{"compound": "CaS4Ti2", "space_group": "Imma", "method": "DFT (LDA)", "remark": "doubtful: it includes the strain energy of another functional's geometry", "structural energy difference relative to the P2/m form [meV per atom]": 239.0}